compound & space group & system & theory & remark & result \\
\hline
CrSeBr & Pmmn & - & r2SCAN+rVV10 & - & exfoliation energy 15.7 meV Å⁻²; E_exf per atom 48 meV atom⁻¹; ionisation energy of the monolayer 6.33 eV; monolayer electron affinity 5.66 eV \\
cubic Sc₂O₃ & Ia-3, No. 206 & Si-H pair (Si_Sc–Hᵢ) & r²SCAN & - & (2+/0) thermodynamic transition level above the valence band edge 2.93 eV; (0/2-) thermodynamic transition level above the valence band edge 4.65 eV \\
sapphire (Al₂O₃) & - & vacancy-H pair (V_Al–Hᵢ) & r²SCAN & - & (0/-) thermodynamic transition level above the valence band edge 0.74 eV; (-/2-) thermodynamic transition level above the valence band edge 1.17 eV \\
Ca2ZrO4 & Pbam & Cl on O's site, site 4g at 0.23 0.04 0 & r2SCAN with HSE06 band edges & further charges may be stable & N_unpaired (q = +1) 0.00; N_unpaired (q = 0) 1 \\
antifluorite K₂PdCl₆ & - & neutral K-site vacancy (V_K), K-rich conditions & r²SCAN & - & unrelaxed defect formation energy 5.97 eV \\
rhombohedral Sc₆MoO₁₂ (10-11) surface & R-3, No. 148 & top layer 2 O, then Sc, from the bulk band edges & HSE06 & - & E_vac − E_CBM 4.11 eV \\
FeSi-type RuSi & P213 & (110) surface, ending in Si over RuSi, from the bulk band edges & HSE06 & - & valence band maximum below the vacuum level 5.23 eV \\
monoclinic TiNb₂C₃ & C2/m, No. 12 & - & r²SCAN & - & V/N 10.9 Å³/atom \\